First-principles data

1. Al(CH3)2F adsorbed on Al-terminated D023-ZrAl3(110): detailed balance with unit sticking on r2SCAN+rVV10//rev-vdW-DF2 (remark: the same calculation in rev-vdW-DF2 missed its lab check on binding energies; some starts fell apart, so it may be short-lived) log10(k_des/s⁻¹) at 200 °C -0.1, log10(k_des/s⁻¹) at 300 °C 3.0, log10(k_des/s⁻¹) at 400 °C 5.2
2. adsorbed CH3CH2CH2CH3 on Co/Si-terminated CoSi2(110): detailed balance with unit sticking on optB88-vdW//rev-vdW-DF2 (remark: the same calculation in rev-vdW-DF2 missed its lab check on binding energies) log10(k_des/s⁻¹) at 200 °C 10.3, log10(k_des/s⁻¹) at 300 °C 11.2, log10(k_des/s⁻¹) at 400 °C 11.8
3. Ni(CH2CHCH2)2 adsorbed on the (10-11) facet of Ni2Al3 with Al as the terminating layer: detailed balance with unit sticking on rev-vdW-DF2 (remark: this method missed its lab check on binding energies; some starts fell apart, so it may be short-lived) log10(k_des/s⁻¹) at 200 °C -18.1, log10(k_des/s⁻¹) at 300 °C -12.0, log10(k_des/s⁻¹) at 400 °C -7.8
4. Al(C5H7O2)I2 adsorbed on Al-terminated NiAl(100), acac: acetylacetonate: detailed balance with unit sticking on r2SCAN+rVV10//rev-vdW-DF2 (remark: the same calculation in rev-vdW-DF2 missed its lab check on binding energies) log10(k_des/s⁻¹) at 200 °C -23.4, log10(k_des/s⁻¹) at 300 °C -15.9, log10(k_des/s⁻¹) at 400 °C -10.7